Computed values

When a rhodium atom occupying a silicon lattice site (Rh_Si) in 4H-silicon carbide (space group No. 186) (at a hexagonal (h) Si lattice site, total spin moment 1 μB in the 0 charge state and 2 μB in the -1 charge state) is calculated with HISS (remark: this method missed its lab check), the transition level above valence band (0/-1) is 2.36 eV and the transition level below conduction band (0/-1) is 1.32 eV.